amorphous Al93Si7 oxide | r²SCAN with HSE06's shift (remark: a learned potential made the glass) | computed band gap energy by the Tauc method 5.68 eV | optical constant n at 633 nm 1.682
non-crystalline 74.2HfO2-18.9Al2O3-6.9Ta2O5 (mol%) | r²SCAN with HSE06's shift (remark: a learned potential made the glass) | computed band gap energy by the Tauc method 5.21 eV | optical constant n at 633 nm 2.004
non-crystalline 46HfO2-39.1BaO-14.9La2O3 (mol%) | r²SCAN with HSE06's shift (remark: a learned potential made the glass) | computed band gap energy by the Tauc method 5.12 eV | optical constant n at 633 nm 1.971
amorphous Hf91La9 oxynitride with 50% N | r²SCAN with HSE06's shift (remark: a learned potential made the glass) | computed band gap energy by the Tauc method 3.13 eV | optical constant n at 633 nm 2.489
non-crystalline 50.8Y2O3-41.3ZrO2-7.9Nb2O5 (mol%) | r²SCAN with HSE06's shift (remark: a learned potential made the glass) | computed band gap energy by the Tauc method 4.76 eV | optical constant n at 633 nm 2.065
non-crystalline 84.4ZrO2-15.6Al2O3 (mol%) | r²SCAN with HSE06's shift (remark: a learned potential made the glass) | computed band gap energy by the Tauc method 5.17 eV | optical constant n at 633 nm 2.078
non-crystalline 73.4HfO2-20.9La2O3-5.7Y2O3 (mol%) | r²SCAN with HSE06's shift (remark: a learned potential made the glass) | computed band gap energy by the Tauc method 5.44 eV | optical constant n at 633 nm 2.066
non-crystalline Al0.62Hf0.38O1.25N0.293 | r²SCAN with HSE06's shift (remark: a learned potential made the glass) | computed band gap energy by the Tauc method 4.41 eV | optical constant n at 633 nm 1.969
non-crystalline 72.4SnO2-14.9In2O3-12.6HfO2 (mol%) | r²SCAN with HSE06's shift (remark: a learned potential made the glass) | computed band gap energy by the Tauc method 2.47 eV | optical constant n at 633 nm 2.078
non-crystalline Si0.95Zr0.05O1.381N0.413 | r²SCAN with HSE06's shift (remark: a learned potential made the glass) | computed band gap energy by the Tauc method 5.04 eV | optical constant n at 633 nm 1.640
non-crystalline 52ZrO2-48SiO2 (mol%) | r²SCAN with HSE06's shift (remark: a learned potential made the glass) | computed band gap energy by the Tauc method 5.43 eV | optical constant n at 633 nm 1.851
non-crystalline 67SnO2-23ZnO-10WO3 (mol%) | r²SCAN with HSE06's shift (remark: a learned potential made the glass) | computed band gap energy by the Tauc method 2.79 eV | optical constant n at 633 nm 2.083
non-crystalline 11.7Nb2O5-88.3TeO2 (mol%) | r²SCAN with HSE06's shift (remark: a learned potential made the glass) | computed band gap energy by the Tauc method 3.54 eV | optical constant n at 633 nm 2.214
non-crystalline 37.9Y2O3-62.1HfO2 (mol%) | r²SCAN with HSE06's shift (remark: a learned potential made the glass) | computed band gap energy by the Tauc method 5.37 eV | optical constant n at 633 nm 2.034
amorphous Si66Ba18Al16 oxynitride with 59% N | r²SCAN with HSE06's shift (remark: a learned potential made the glass) | computed band gap energy by the Tauc method 4.39 eV | optical constant n at 633 nm 1.876
non-crystalline 25.9Nb2O5-50.3WO3-14La2O3-9.8SiO2 (mol%) | r²SCAN with HSE06's shift (remark: a learned potential made the glass) | computed band gap energy by the Tauc method 4.19 eV